First-principles data

In experiments on unstrained CaH2O2 (P-3m1), the density is 2.23 g/cm³ (298 K). In experiments on unstrained CaH2O2 (hexagonal, P-3m1), a = 3.593, c = 4.918 Å (powder, phase in biochar gasified at 600 C, XRD Rietveld refinement). At the PBE+D3(BJ) level, portlandite (CaH2O2) (biaxially strained by -1.5% in the (0001) plane) shows a unit-cell parameter a of 3.534 Å, a unit cell dimension c of 4.792 Å, a volumetric mass density of 2.373 g/cm^3, an average nearest-neighbor distance of 1.249 Å, a smallest first-neighbour distance of oxygen of 0.973 Å and a longest O bond length in the first coordination shell of 0.973 Å.

At the MACE-MPA-0 (machine-learned potential) level, marcasite-type iron diselenide (remark: without LO-TO splitting) shows a highest optical phonon frequency at Γ of 239 1/cm.

According to SevenNet-l3i5 (machine-learned potential), full-Heusler VFe2Al (biaxially strained by +2% in the (110) plane) has a strain energy per atom of 7.211 meV per atom and a mean in-plane normal stress in the tension-positive convention of 4.947 GPa.

According to HSE06@PBE, InGa2PAs2 (Imm2) has a theoretical E_gap of 1.06 eV.